Within HISS+SOC, the (010) monoclinic Bi1 O6 Pb2 Sc1 surface (P21/c, no. 14) (8.8 Å thick film) is found to have an electron affinity of 4.06 eV.

monoclinic dipotassium hexafluorozirconate (K2ZrF6) (C2/c, no. 15) was studied in HISS, where its theoretical smallest direct gap equals 9.250 eV.